compound	case	method	remark	shortest F-Cu contact [Å]	mean Bader charge on solute F [e]	mean Voronoi cell volume of solute F [Å³]
F at the asymmetric 52.2° grain boundary (3 -4 0)/(2 -11 10) (Σ75) in fcc Cu	lowest arrangement found, 4.17 solute atoms per nm²	r2SCAN	the solute changed the boundary's structure	2.01	-0.76	11.4